Computed values

Calculations on CaIrO3-type Fe₂O₃ ((001) in-plane biaxial strain of -2.4%) with PBEsol+DMFT yield a largest lasting moment of a d shell in the paramagnet of 4.719 μB and a largest instantaneous moment of a d shell of 4.745 μB.

With PBEsol+DMFT, we obtain for BaMoSe3 (P63/mmc) (at 1 GPa) a largest lasting moment of a d shell in the paramagnet of 1.268 μB, a largest instantaneous moment of a d shell of 2.102 μB and a mass enhancement of the quasiparticles of 2.767.

Calculations on hexagonal Fe₃InSn₂ (P6/mmm, #191) (under an applied pressure of 4 GPa) with PBEsol+DMFT yield a largest lasting moment of a d shell in the paramagnet of 1.452 μB, a largest instantaneous moment of a d shell of 2.116 μB and a mass enhancement of the quasiparticles of 3.706.

With PBEsol+DMFT, we obtain for tetragonal MnCdNi₂ (I4/mmm, #139) a largest lasting moment of a d shell in the paramagnet of 3.545 μB and a largest instantaneous moment of a d shell of 3.681 μB.

Calculations on tetragonal MgMnSi (P4/nmm, #129) with PBEsol+DMFT yield a largest lasting moment of a d shell in the paramagnet of 2.085 μB and a largest instantaneous moment of a d shell of 2.685 μB.

Calculations on tetragonal Mn₄HgO₅ (I4/m, #87) with PBEsol+DMFT yield a largest lasting moment of a d shell in the paramagnet of 4.809 μB and a largest instantaneous moment of a d shell of 4.829 μB.

Calculations on tetragonal Hf₃VFe₄ (P4/mmm, #123) with PBEsol+DMFT yield a largest lasting moment of a d shell in the paramagnet of 0.503 μB, a largest instantaneous moment of a d shell of 1.888 μB and a mass enhancement of the quasiparticles of 1.608.

Calculations on Fe3Cu5 (P2/m) with PBEsol+DMFT yield a largest lasting moment of a d shell in the paramagnet of 2.277 μB and a largest instantaneous moment of a d shell of 2.557 μB.